Calculated properties

melt-quenched amorphous InGaZnO4 (quench rate 3 K/ps), Zn atom (bonded to 4 O at 1.90 to 2.27 Å), defect-free quenched configuration #7 by HSE06 on r2SCAN geometries (remark: such values missed their lab check; a learned potential made the glass) => quadrupole coupling C_Q of ⁶⁷Zn 42.8 MHz